Computed values

Formula  System  Theory  Remark  Result
cyclo[CH(O)CHCHCHCH]_ad + O_ad → cyclo[CCHCH(O)CHCH]_ad + OH_ad on the (321) surface of Mo  -  optB88-vdW//rev-vdW-DF2  not checked against measurements  reaction energy for separately adsorbed reactants and products 0.70 eV
bare Ru(0001) surface  reaction [C5H7O2]* + RuCpEt(CO)2 → [C5H7O2]Ru(C5H5)Et(CO)* + CO (RuCpEt(CO)2 = dicarbonyl(cyclopentadienyl)(ethyl)ruthenium) at a full inhibitor layer of acetylacetone (enol) (bound by Hacac → C5H7O2* + ½ H2; 2.5 per nm²), less one molecule per cell,, 1.57 nm² cell  r2SCAN+rVV10  not checked against measurements  ΔEr for non-interacting reactants going to non-interacting products 0.76 eV